Calculated properties

Formula; Symmetry; Case; Functional; Minimum Pt–Se interatomic distance in charge state +1 [Å]; Minimum Pt–Zn interatomic distance in charge state 0 [Å]
ordered Mg0.125Zn0.875Se; F-43m, #216; Pt at an interstitial site, an ordered alloy; DFT (r2SCAN); 2.38; 2.36